Compound, Symmetry, Case, Method, Density of states within about 0.4 eV of the Fermi level [states/eV per atom]
Ge2SbGaTe5, P3m1, -, r2SCAN+rVV10, 0.301
Pt2SSe3, Pm, "In substituting for Pt (next to 2 S and 4 Se), 12.5% In", DFT (PBEsol), 0.248